First-principles data

## Cu2O(100) surface bearing 5.6 bridging OH groups per nm², representing the native oxide of copper, reaction [C4H9O3P]H* + MoCl5 → [C4H9O3P]MoCl4* + HCl at a full inhibitor layer of butylphosphonic acid (bound by BuPO3H2 + OH* → PC4H10O3* + H2O; 5.6 per nm²), 10 Pa gas pressure, 1.43 nm² cell
transition-state theory on HSE06-D3(BJ)//r2SCAN+rVV10 results
remark: not checked against measurements; from a constrained structure, not a true saddle; its electronic state is in doubt; the adsorbed precursor is ionized, so this holds only at about one per cell; with estimated vibrations
Arrhenius activation energy of the surface reaction starting from the adsorbed state at 400 °C: 4.75 eV
log10 of the forward rate constant from the adsorbed state (s⁻¹) at 400 °C: -22.5

## a-Si3N4 with 4.3 NH2/nm² and 4.3 NH/nm², reaction N-H* + HfCl4 → N-HfCl3* + HCl at a full inhibitor layer of butanoic acid (bound by nPrCOOH + NH2* → C4H7O2* + NH3; 4.3 per nm²), 10 Pa gas pressure, 1.16 nm² cell
transition-state theory on r2SCAN+rVV10 results
remark: not checked against measurements; from a constrained structure, not a true saddle; its edge-sharing tetrahedra may be unusually reactive; one patch of a glass that a learned potential made; the slab has a lower form; the true top may be higher; with estimated vibrations
Arrhenius activation energy of the surface reaction starting from the adsorbed state at 250 °C: 1.44 eV
log10 of the first-order pre-exponential factor for reaction of the adsorbed species in s⁻¹ at 250 °C: 13.1
log10 of the forward rate constant from the adsorbed state (s⁻¹) at 250 °C: -0.7
log10 of the probability of reaction per gas-surface collision at 250 °C: -7.9

## amorphous WO3 with 4.1 OH per nm² (a model of tungsten's native oxide), reaction O-H* + MoO2Cl2 → O-MoO2Cl* + HCl at a full inhibitor layer of acetic acid (bound by AcOH + OH* → C2H3O2* + H2O; 3.4 per nm²), 1.46 nm² cell, gas at 10 Pa
transition-state theory on optB88-vdW//r2SCAN+rVV10 results
remark: not checked against measurements; an unconfirmed saddle; one patch of a glass that a learned potential made; with estimated vibrations
Arrhenius activation energy of the surface reaction starting from the adsorbed state at 400 °C: 1.49 eV
log10 of the forward rate constant from the adsorbed state (s⁻¹) at 400 °C: 2.1
log10 of the backward rate constant (s⁻¹) at 400 °C: 8.0
log10 of the probability of reaction per gas-surface collision at 400 °C: -9.0

## amorphous Si2N2O functionalized with NH2 at 1.7/nm², OH at 3.4/nm² and NH at 3.4/nm², reaction O-H* + SiH3Cl → O-SiH3* + HCl, 10 Pa gas pressure, 1.18 nm² cell
transition-state theory on r2SCAN+rVV10 results
remark: this method missed its lab check on sticking probabilities; its edge-sharing tetrahedra may be unusually reactive; one patch of a glass that a learned potential made; the slab has a lower form; with estimated vibrations
Arrhenius activation energy of the surface reaction starting from the adsorbed state at 250 °C: 0.65 eV
log10 of the first-order pre-exponential factor for reaction of the adsorbed species in s⁻¹ at 250 °C: 11.8
log10 of the forward rate constant from the adsorbed state (s⁻¹) at 250 °C: 5.5
log10 of the backward rate constant (s⁻¹) at 250 °C: 6.4
log10 of the probability of reaction per gas-surface collision at 250 °C: -7.0

## (2×1)-O/W(110) with 1/2 ML of O at 3-fold sites, reaction Hf(NEtMe)4 → C12H31HfN4* + H* (by C-H scission, on the surface's metal atoms; Hf(NEtMe)4 = tetrakis(ethylmethylamido)hafnium), 10 Pa gas pressure, 1.13 nm² cell
transition-state theory on rev-vdW-DF2//r2SCAN+rVV10 results
remark: this method missed its lab check on sticking probabilities; crowded by its periodic images; with estimated vibrations
Arrhenius activation energy of the surface reaction starting from the adsorbed state at 250 °C: 0.33 eV
log10 of the forward rate constant from the adsorbed state (s⁻¹) at 250 °C: 9.7
log10 of the backward rate constant (s⁻¹) at 250 °C: 5.2
log10 of the probability of reaction per gas-surface collision at 250 °C: 0.0

## clean TiN (100) facet, reaction WF6 → WF5* + F* at a full inhibitor layer of bis(dimethylamino)dimethylsilane (bound by SiMe2(NMe2)2 → SiC4H12N* + C2H6N*; 1.1 per nm²), less one molecule per cell,, 10 Pa gas pressure, 1.78 nm² cell
transition-state theory on r2SCAN+rVV10 results
remark: not checked against measurements; its electronic state is in doubt; with estimated vibrations
Arrhenius activation energy of the surface reaction starting from the adsorbed state at 400 °C: 0.64 eV
log10 of the first-order pre-exponential factor for reaction of the adsorbed species in s⁻¹ at 400 °C: 13.3
log10 of the forward rate constant from the adsorbed state (s⁻¹) at 400 °C: 8.5
log10 of the backward rate constant (s⁻¹) at 400 °C: -0.5
log10 of the probability of reaction per gas-surface collision at 400 °C: 0.0

## bare Ru(0001), reaction HfCp(NMe2)3 → C11H22HfN3* + H* (by C-H scission; HfCp(NMe2)3 = (cyclopentadienyl)tris(dimethylamido)hafnium) at a full inhibitor layer of 1-hexyne (bound by BuCCH → C6H9* + ½ H2; 6.3 per nm²), less one molecule per cell,, 1.57 nm² cell, gas at 10 Pa
transition-state theory on r2SCAN+rVV10 results
remark: not checked against measurements; from a constrained structure, not a true saddle; with estimated vibrations
Arrhenius activation energy of the surface reaction starting from the adsorbed state at 250 °C: 4.67 eV
log10 of the first-order pre-exponential factor for reaction of the adsorbed species in s⁻¹ at 250 °C: 8.4
log10 of the forward rate constant from the adsorbed state (s⁻¹) at 250 °C: -36.6
log10 of the probability of reaction per gas-surface collision at 250 °C: -51.1

## amorphous Al2O3 with 7.2 OH/nm², reaction O-H* + MoOF4 → O-MoOF3* + HF at a full inhibitor layer of bis(dimethylamino)dimethylsilane (bound by SiMe2(NMe2)2 + H* → SiC4H12N* + C2H7N; 1.8 per nm²), 10 Pa gas pressure, 1.11 nm² cell
transition-state theory on r2SCAN+rVV10 results
remark: not checked against measurements; a higher saddle may lie on the way; one patch of a glass that a learned potential made; the slab has a lower form; with estimated vibrations
Arrhenius activation energy of the surface reaction starting from the adsorbed state at 400 °C: 0.48 eV
log10 of the first-order pre-exponential factor for reaction of the adsorbed species in s⁻¹ at 400 °C: 13.2
log10 of the forward rate constant from the adsorbed state (s⁻¹) at 400 °C: 9.7
log10 of the backward rate constant (s⁻¹) at 400 °C: 10.5
log10 of the probability of reaction per gas-surface collision at 400 °C: 0.0

## amorphous SiO2 with 4.1 OH/nm², reaction O-H* + HfCp2Me2 → O-Hf(C5H5)2Me* + CH4 (HfCp2Me2 = bis(cyclopentadienyl)dimethylhafnium) at a full inhibitor layer of acetic acid (bound by AcOH + OH* → C2H3O2* + H2O; 3.4 per nm²), less one molecule per cell,, 10 Pa gas pressure, 1.45 nm² cell
transition-state theory on rev-vdW-DF2//r2SCAN+rVV10 results
remark: not checked against measurements; one patch of a glass that a learned potential made; the slab has a lower form; with estimated vibrations
Arrhenius activation energy of the surface reaction starting from the adsorbed state at 250 °C: 0.60 eV
log10 of the forward rate constant from the adsorbed state (s⁻¹) at 250 °C: 6.4
log10 of the backward rate constant (s⁻¹) at 250 °C: -6.8
log10 of the probability of reaction per gas-surface collision at 250 °C: -5.8

## bare Mo(110) surface, reaction MoCl5 → MoCl4* + Cl* at a full inhibitor layer of 1-hexyne (bound by BuCCH → C6H9* + ½ H2; 5.9 per nm²), 10 Pa gas pressure, 1.54 nm² cell
transition-state theory on optB88-vdW//r2SCAN+rVV10 results
remark: not checked against measurements; a structure isn't fully relaxed; from a constrained structure, not a true saddle; the adsorbed precursor is ionized, so this holds only at about one per cell; the top may be a constrained point on the way into the layer; with estimated vibrations
Arrhenius activation energy of the surface reaction starting from the adsorbed state at 400 °C: 3.84 eV
log10 of the forward rate constant from the adsorbed state (s⁻¹) at 400 °C: -16.7

## amorphous TiO2 with 4.1 OH/nm², reaction O-H* + HfCl4 → O-HfCl3* + HCl at a full inhibitor layer of (dimethylamino)trimethylsilane (bound by SiMe3(NMe2) + H* → SiC3H9* + C2H7N; 3.4 per nm²), less one molecule per cell,, 10 Pa gas pressure, 1.46 nm² cell
transition-state theory on HSE06-D3(BJ)//r2SCAN+rVV10 results
remark: not checked against measurements; one patch of a glass that a learned potential made; with estimated vibrations
Arrhenius activation energy of the surface reaction starting from the adsorbed state at 250 °C: 0.97 eV
log10 of the forward rate constant from the adsorbed state (s⁻¹) at 250 °C: 3.8
log10 of the backward rate constant (s⁻¹) at 250 °C: 9.6
log10 of the probability of reaction per gas-surface collision at 250 °C: 0.0

## amorphous MoO3 with 4.1 OH per nm² (a model of molybdenum's native oxide), reaction O-H* + Ru(EtCp)2 → O-Ru(EtCp)* + EtCpH (Ru(EtCp)2 = bis(ethylcyclopentadienyl)ruthenium), 1.46 nm² cell, gas at 10 Pa
transition-state theory on HSE06-D3(BJ)//r2SCAN+rVV10 results
remark: r2SCAN+rVV10 missed its lab check on sticking probabilities; an electron probably moves on adsorption; its electronic state is in doubt; one patch of a glass that a learned potential made; the adsorbed molecule is an ion
Arrhenius activation energy of the surface reaction starting from the adsorbed state at 250 °C: 1.46 eV
log10 of the forward rate constant from the adsorbed state (s⁻¹) at 250 °C: -2.4